Crystal & Theory & Remark & Result \\
\hline
reaction cyclo[C(CH(CH)(CH2))CCHC(CH3)(O)CCH]* → CH3C(O)CCHC(CCH)CH(CH)CH2* on Ru(10-15) & harmonic transition-state theory on r2SCAN+rVV10//rev-vdW-DF2 & the same calculation in rev-vdW-DF2 missed its lab check on barriers & log10(k1/s⁻¹), forward step, T = 200 °C 2.4; log10(k1/s⁻¹), forward step, T = 300 °C 4.4; log10(k1/s⁻¹), forward step, T = 400 °C 5.9; log10 kr (s⁻¹) for the reverse reaction at 300 °C -1.0 \\
the reaction CHCC* + O* → CCC* + OH* on Mo(111) & harmonic transition-state theory on rev-vdW-DF2 & this method missed its lab check on barriers & common logarithm of the rate constant of the forward reaction in s⁻¹ per site, at 200 °C and unit coverages -2.8; common logarithm of the rate constant of the forward reaction in s⁻¹ per site, at 300 °C and unit coverages 0.0; common logarithm of the rate constant of the forward reaction in s⁻¹ per site, at 400 °C and unit coverages 2.0; log10 of the reverse rate constant in s⁻¹ at 300 °C, per site at unit coverages 10.3 \\